crystal	system	method	remark	isotropic hyperfine coupling to arsenic-75 [MHz]	b(⁷⁵As) (anisotropic hf term, A∥ = a + 2b) [MHz]
gallium arsenide (GaAs)	Se-vacancy pair (Se(As)–Va(Ga)), charge -1, spin 1/2, about Cs symmetry, nucleus: As with 4 Ga at 2.45 to 2.47 Å, 4.15 Å from the atom with the most spin, mean of 2 alike	HSE06	probably depends on the cell's size; the isotropic part lacks core polarization; in a test radical the isotropic part was over 25% off the all-electron value	8.55	9.90
rutile germania	As-As pair (As(Ge)–As(Ge)), charge +1, spin 1/2, about C2v symmetry, nucleus: As with 6 O at 1.88 to 2.01 Å, part of the defect and with the most spin	r2SCAN on HSE06 geometries	this charge is never the stable one; the isotropic part lacks core polarization; in a test radical the isotropic part was over 25% off the all-electron value	6969	3.26